Calculated properties

hybrid DFT (HSE06) gives the Mg-N pair (MgHf–NO) in ferroelectric orthorhombic HfO$_{2}$ (net charge +2, electron spin 1/2, host O site with 3 bonds to Hf averaging 2.10 Å, symmetry close to C1) (remark: the electron may be partly the host's own) a total spin population on the Hf atoms of 0.02 electrons, a total spin population on the Mg atoms of 0.00 electrons, a total spin population on the N atoms of 0.60 electrons and a total spin population on the O atoms of 0.38 electrons.
DD-PBE0 on HSE06 geometries gives the N-W pair (NO–WHf) in HfZrO$_{4}$ (space group Pc) (polar o-phase, (001) planes stacked Hf/Zr/Hf/Zr, q = 0, spin state S = 1/2, O site with a first shell of 2 Hf + 1 Zr at d$_{avg}$ = 2.11 Å, local symmetry ~C1) a total spin population on the Hf atoms of 0.01 electrons, a total spin population on the N atoms of -0.04 electrons, a total spin population on the O atoms of 0.20 electrons, a total spin population on the W atoms of 0.79 electrons and a total spin population on the Zr atoms of 0.03 electrons.